{"formula": "Al2Ga3Y", "sg": "P-3m1, No. 164", "xc": "DFT-PBEsol", "bulk modulus [GPa]": 78}
{"formula": "NbRuIrCo", "sg": "Pmmm", "case": "at 6 GPa", "xc": "SCAN", "calculated band gap [eV]": 0.00}